First-principles data

compound, symmetry, system, method, remark, calculated energy gap [eV], experiment
PbZn4SeTe4, "I4/mmm, tetragonal", -, r²SCAN, -, 0.00, -
CsBaCO3F, "P-6m2, hexagonal", -, DFT-LDA, -, 3.94, -
WPd3, I4/mmm, at 10 GPa, HSE, -, 0.00, -
KRhSe2, "R3m, rhombohedral", -, HSE, -, 1.79, -
Sc2InGaN4, "R-3m, rhombohedral", -, mBJ, -, 2.62, -
wurtzite SiGe, P63mc, +1.2% shear strain between [11-20] and [0001], HSE, -, 0.96, "Si0.5Ge0.5 (alloy, amorphous): optical gap 1.43 eV (film, hydrogenated a-Si,Ge:H, about 50 at.% Ge, magnetron sputtered, Tauc plot)"
YScIn2N4, P4/mmm, +2.4% biaxial strain in the (001) plane, HSE, -, 0.61, -
YScCSe, "P-3m1, trigonal", -, AM05, -, 0.00, -
CdSe, "P3_221, trigonal", -, RS-DDH, -, 1.10, CdSe (P63mc): band gap 1.74 eV (300 K)
TiRu6Rh, "Fm-3m, cubic", -, DFT-LDA, -, 0.00, -
CsSnH, Ama2, +0.75% shear strain between [010] and [100], DD-r2SCANH, -, 1.43, -
C2ZnN2S2, "P2_1/c, monoclinic", -, r2SCAN+D3(BJ), -, 3.12, -
RuAuF6, "R-3, rhombohedral", -, GGA-PBEsol, not the ground state, 0.19, -
4H-SiC, "P6_3mc, hexagonal", +4.5% shear strain between [0001] and [1-100], WC, -, 1.89, "unstrained SiC (4H, P63mc): band gap 3.1 eV (298 K)"
Al2B4As3PSb2, Cm, -, MVS, -, 0.86, -
Pt, Fm-3m, +2.25% biaxial strain in the (111) plane, HSE, -, 0.00, "unstrained Pt (Fm-3m): band gap 0 eV (a metal, no gap)"